compound  space group  system  functional  remark  result
alpha-quartz SiO2  -  nitrogen atom occupying an oxygen lattice site complexed with a boron atom occupying a silicon lattice site, most stable configuration of each charge state  r2SCAN  the supercell may bias an open shell's anisotropy; not checked against measurements  slope of the formation energy with tensile biaxial strain in the (001) plane (charge +1, Fermi level at the valence band top) 179 meV/%; slope of the formation energy with tensile strain under uniaxial stress along [100] (charge +1, Fermi level at the valence band top, minimum over orientations) 25 meV/%; slope of the formation energy with tensile strain under uniaxial stress along [100] (charge +1, Fermi level at the valence band top, maximum over orientations) 173 meV/%
HfN  Fm-3m, no. 225  argon interstitial migration, Ar on the N sublattice in equilibrium, displaced N ejected, ambient 1 bar of Ar, dilute-limit, compound formation neglected  RPBE + harmonic transition-state theory on rescaled r2SCAN geometries and vibrations  not checked against measurements; the small cell strains the interstitial, raising its energy; the small cell strains the saddle, raising its energy; one saddle of the network is mostly a move of host atoms, with an assumed prefactor  log10 of the permeability in atoms/(m s) (100 °C) -195.7; log10 of the permeability in atoms/(m s) (400 °C) -101.5; log10 of the permeability in atoms/(m s) (800 °C) -57.9
bare ZrN(100)  -  etch step CH3F(g) → CH3 (on 1 Zr) + F (on 1 Zr) (CH3F breaking its C-F bond), 1.36 nm² cell  RPBE//r2SCAN+rVV10  not checked against measurements  activation barrier (from the adsorbed state) 0.41 eV; transition-state energy (relative to the separated reactants) 0.43 eV; reverse barrier 3.11 eV
the gas-phase protolysis MoCl3I + HI → MoCl2I2 + HCl  -  -  ωB97M-V//ωB97X-D3(BJ)  this method missed its lab check on transition metals' reaction enthalpies  reaction enthalpy at 298 K -3.5 kJ/mol; Gibbs energy of reaction at 100 °C and 1 bar -2.5 kJ/mol; Gibbs energy of reaction at 200 °C and 1 bar -2.0 kJ/mol; Gibbs energy of reaction at 300 °C and 1 bar -1.4 kJ/mol; Gibbs energy of reaction at 400 °C and 1 bar -0.8 kJ/mol
non-crystalline In–Ga–Zn oxide with [In]:[Ga]:[Zn] = 1:1:2  -  O atom (bonded to 2 In, 1 Ga and 1 Zn; 2.84 Å from the defect) at an O vacancy holding one H (charge +1; as H on metal; the missing O was bonded to 1 Ga and 3 Zn; nearest metals Zn at 1.8 Å, Zn at 1.8 Å, Zn at 2.2 Å, Ga at 2.7 Å and Zn at 3.3 Å)  LAK on r2SCAN geometries  such values missed their lab check; a learned potential made the glass  quadrupole coupling C_Q of ¹⁷O -3.18 MHz
NbC  Fm-3m  Os migration by the vacancy mechanism, on Nb's site, paired with a vacancy of Nb  r2SCAN  -  Bader charge of Os (in the lowest state) 0.77 e; magnetic moment of Os (in the lowest state) 0 μB; relaxation volume (in the lowest state) -5.1 Å³; shortest Os-C distance (in the lowest state) 2.14 Å
N on O's site with added H near the interface of amorphous HfO2 on amorphous In2O3  -  0.6 Å into the amorphous In2O3 from interface 1  HISS  one site in one model; one charge is only metastable; the glass itself may hold the carrier; the passivant doesn't stay bonded at the defect; includes a wider rearrangement of the stack; an unsure charge correction; its depth differs with its charge; the same calculation in HSE06 missed its lab check  transition level above valence band of amorphous In2O3 (+6/+5) 3.02 eV
alpha-Al2O3  R-3c  Te on O's site, net spin 1 μB at charge +3 and 0 μB at charge +2, in a metastable form at charge +2  HSE06  one charge is never the lowest (negative U); such values missed their lab check  emission width at 0 K (electron capture at charge +3) 0.66 eV; emission width at 0 K (hole capture at charge +2) 0.64 eV